First-principles data

BN [F-43m, cubic], substitutional sulfur on the nitrogen site paired with substitutional silicon on the boron site | r²SCAN | (2+/1+) defect level above the top of the valence band 3.54 eV | (1+/0) defect level above the top of the valence band 4.15 eV
Sr2GaSiP [P21/m, monoclinic], phosphorus vacancy defect | r²SCAN+rVV10 with HSE06 band edges (remark: further charges may be stable) | (1+/0) defect level above the top of the valence band 0.43 eV | (1+/0) defect level below the bottom of the conduction band 0.01 eV
LaY2Cu2Al7 [R-3m], (10-11) surface, ending in half a plane of La over Al | r²SCAN | isotropic surface stress f (tensile positive) 1.6 N/m
CdZnTe2 [I-42d, tetragonal], zinc vacancy defect, in the growth that favours it most | r²SCAN+rVV10 with HSE06 band edges | formation energy with the Fermi level at midgap 0.68 eV
CaTi2O4-type MgAl2O4, aluminum vacancy defect | r²SCAN with HSE06 band edges | ZPL energy for electron capture by the -2 charge state 4.18 eV | relaxation energy for electron capture in charge state -2 1.37 eV | average phonon energy for electron capture in charge state -2 76 meV | lower-bound Huang-Rhys factor for capture of an electron by the defect with charge -2 18.0 | classical energy barrier to non-radiative electron capture by the defect in charge state -2 1.44 eV | emission peak energy for radiative electron capture in charge state -2 2.81 eV
c-Zr3N4 [I-43d, cubic], lithium at an interstitial site | r²SCAN with HSE06 band edges | (1+/0) defect level above the top of the valence band 1.56 eV | (1+/0) defect level below the bottom of the conduction band 0.00 eV
Rb2Na3ReO6 [C2/m, monoclinic], oxygen vacancy defect, site 4i at 0.3 0 0.67 | r²SCAN with HSE06 band edges (remark: further charges may be stable) | no. of unpaired e⁻ (charge +2) 0.00 | no. of unpaired e⁻ (charge +1) 1
C14H14Cl2N4Pb(100) surface [P2/c, monoclinic], terminated by half a layer of Cl, with half a layer of Pb, H, half a layer of Cl and C beneath | r²SCAN+rVV10 | E_surf 0.24 J/m²